DFT results

[r²SCAN+D3(BJ)] Pt4Se7Te (space group #156), Cl_Se (site 1 of 7), substituted fraction x = 1/21: substitution energy E_sub = 0.36 eV
[r²SCAN] Pt7Cu5 (space group C2): D(E) averaged from about 0.4 eV below to about 0.4 eV above E_F = 0.855 states/eV per atom
[LDA] Ag2CuSbS4 (space group #121), I_S, substituted fraction x = 1/16 (remark: doubtful: it includes the strain energy of another functional's geometry): substitution energy E_sub = -0.06 eV
[PET-MAD-S 1.6 (machine-learned potential)] SrPt2InSb (space group #11): cell volume per atom = 23.3 Å3/atom
[r²SCAN+SOC] Tl2PbZrS4 (space group #15), neutral Li_i, 32-atom host supercell, chemical potentials taken from the elemental phases (remark: doubtful: it includes the strain energy of another functional's geometry): defect formation enthalpy ΔH_f = -0.10 eV
[r²SCAN] Ta4W3 (space group #139), neutral Va_W (next to 8 Ta), 35-atom simulation cell, W-rich chemical potentials: defect formation enthalpy ΔH_f = 2.95 eV
[r²SCAN] Mg5AgZn2 (space group #69), Al_Zn, substituted fraction x = 1/8: D(E) averaged from about 0.4 eV below to about 0.4 eV above E_F = 0.316 states/eV per atom
[rev-vdW-DF2] Ta4Pd (space group Fmmm), (010) surface, 9.0 Å film: E_vac − E_F = 4.92 eV
[PBEsol] Sr2Rh4AgSn3 (space group #115), neutral Va_Rh (site 1 of 3), cell size N_atoms = 30: D(E) averaged from about 0.4 eV below to about 0.4 eV above E_F = 0.532 states/eV per atom
[r²SCAN+rVV10] Ca3BiO6 (space group #148), neutral Va_Bi (site 2 of 2), cell size N_atoms = 40: D(E) averaged from about 0.4 eV below to about 0.4 eV above E_F = 0.186 states/eV per atom
[optPBE-vdW] NiCu3Al3 (space group #160), (11-20)-oriented surface, 6.7 Å thick layer (remark: doubtful: it includes the strain energy of another functional's geometry): surface energy per unit area = 1.30 J/m^2
[HSE06] Sc2CuGa2 (space group #12), (0 1 0)-oriented surface, 4.1 Å thick layer: D(E) averaged from about 0.2 eV below to about 0.2 eV above E_F = 0.520 states/eV per atom